We ran HISS on an O vacancy in amorphous InGaZnO4 of low density (5.24 g/cm³) (168-atom sample no. 3) (remark: a learned potential made the glass; not checked against measurements; corrected for the glass's own relaxation) and found that its transition level below conduction band (+2/0, between each charge's most stable site) is 0.10 eV.
When Ni(CH3CH(CH3)NCHCHNC(CH3)CH3)(iPr-dad) adsorbed on Ni/Si-terminated NiSi(111) (iPr-dad: 1,4-diisopropyl-1,4-diazabutadiene) is calculated with rev-vdW-DF2, the net Bader charge on the adsorbate is -1.88 e, the work function change on adsorption (one adsorbate per 1.54 nm²) is -1.54 eV and the highest harmonic wavenumber of the adsorbate is 3055 cm-1.
We ran transition-state theory on HSE06-D3(BJ)//r²SCAN+rVV10 on the reaction Si-H* + RuCpEt(CO)2 → Si-Ru(C5H5)(CO)2* + C2H6 (RuCpEt(CO)2 = dicarbonyl(cyclopentadienyl)(ethyl)ruthenium) on Si(100)-(2×1) with H-Si-Si-H surface dimers (one H per dimer atom) (surface cell area 1.18 nm², p = 10 Pa) (remark: r2SCAN+rVV10 missed its lab check on sticking probabilities; a lower path may exist; with estimated vibrations) and found that its log10 of the rate constant of the reaction from the adsorbed state in s⁻¹ (250 °C) is -5.4.
When an In atom (bonded to 5 O; 3.91 Å from the defect) at an O vacancy holding one H (charge +1; as H on metal; the missing O was bonded to 3 In; nearest metals In at 2.1 Å, In at 2.3 Å, In at 3.1 Å, In at 3.7 Å and In at 3.9 Å) in amorphous form of In2O3 is calculated with LAK on r²SCAN geometries (remark: such values missed their lab check, which had only other elements; a learned potential made the glass; includes a lasting rearrangement of the glass), the quadrupole coupling C_Q of ¹¹⁵In is -219 MHz.
We ran r²SCAN+rVV10 on a free-standing (100) slab of monoclinic (P21/c) HfO2 with 6 cation layers (O adatoms bound as peroxide, 1 per 27 Å² on each surface) (remark: not checked against measurements) and found that its mean bond length in cation layer 1 (counted from the face with the higher vacuum level) is 2.095 Å, its mean bond length in cation layer 2 (counted from the face with the higher vacuum level) is 2.121 Å, its mean bond length in cation layer 3 (counted from the face with the higher vacuum level) is 2.126 Å, its mean bond length in cation layer 4 (counted from the face with the higher vacuum level) is 2.125 Å, its mean bond length in cation layer 5 (counted from the face with the higher vacuum level) is 2.121 Å and its mean bond length in cation layer 6 (counted from the face with the higher vacuum level) is 2.114 Å.
When an F atom (in C2H6FSi; bonded to Si, and to Ru of the surface) of reacted SiMe3F (split into C2H6FSi (on Ru) and CH3 (on Ru)) on clean RuAl(110) slab (surface concentration Γ = 1.00 nm⁻²) is calculated with r²SCAN on r²SCAN+rVV10 geometries (remark: other products may be lower), the Bader charge of F (ground state) is -0.85 e, the Bader charge of F (with the core hole, counting its charge) is -0.10 e and the adsorbate's gain of Bader electrons with the core hole (which overstates the charge transfer) is 0.56.
When a Ga atom (bonded to 4 O; 2.90 Å from the defect) at interstitial H (charge +1; as a hydroxyl; nearest metals In at 2.5 Å, Zn at 2.7 Å, In at 2.8 Å, Ga at 2.9 Å and In at 3.1 Å) in amorphous In-Ga-Zn oxide (In:Ga:Zn = 2:1:2) is calculated with HSE06 on r²SCAN geometries (remark: such values missed their lab check; a learned potential made the glass), the quadrupole coupling C_Q of ⁷¹Ga is -15.6 MHz.
We ran r²SCAN on r²SCAN+rVV10 geometries on an S atom (bonded to 3 Cu of the surface) of adsorbed atomic S on pristine copper (111) substrate (surface concentration Γ = 1.14 nm⁻²) and found that its Bader charge of S (ground state) is -0.60 e, its Bader charge of S (with the core hole, counting its charge) is -0.52 e and its adsorbate's gain of Bader electrons with the core hole (which overstates the charge transfer) is 0.92.
We ran transition-state theory on r²SCAN+rVV10 on the reaction MoCl5 → MoCl4* + Cl* at a full inhibitor layer of 1-hexene (bound by BuCHCH2 → C6H11* + ½ H2; 3.4 per nm²), less one molecule per cell, on clean (110) surface of tungsten (surface cell area 1.48 nm², p = 10 Pa) (remark: not checked against measurements; an unconfirmed saddle; the inhibitors move aside, over an unknown barrier; the product can fall back, so it assumes a further step that takes 1 s; with estimated vibrations) and found that its log10 of the net rate per site in s⁻¹, ignoring competing reactions (250 °C) is 0.8, its log10 of the net rate per site in s⁻¹, ignoring competing reactions (400 °C) is 0.8 and its log10 of the net rate per site in s⁻¹, ignoring competing reactions (550 °C) is 0.8.
We ran r²SCAN+rVV10 on the reaction MoO2Cl2 → MoO2Cl* + Cl* at a full inhibitor layer of trimethoxy(propyl)silane (bound by Si(nPr)(OMe)3 → SiC5H13O2* + CH2O* + ½ H2; 2.0 per nm²), less one molecule per cell, on clean (110) surface of molybdenum (surface cell area 1.54 nm²) (remark: an unconfirmed saddle) and found that its Bader charge of the reacting Cl atom at the transition state is -0.65 e.
When the gas-phase dissociation VF5 → VF4 + F is calculated with B2GP-PLYP-D3(BJ)//ωB97X-D3(BJ) (remark: not checked against measurements; a structure keeps a stray imaginary mode), the bond dissociation energy at 0 K is 2.85 eV.
We ran LAK on r²SCAN geometries on an O atom (bonded to 3 In and 1 Zn; to 4 In and 1 Zn without the defect; 3.34 Å from the defect) at an O vacancy (charge +2; the missing O was bonded to 4 In; nearest metals In at 2.1 Å, In at 2.2 Å, In at 2.4 Å, In at 2.8 Å and In at 3.6 Å) in amorphous In-Zn-O with In:Zn = 5:1 (remark: such values missed their lab check; a learned potential made the glass) and found that its quadrupole coupling C_Q of ¹⁷O is -1.07 MHz.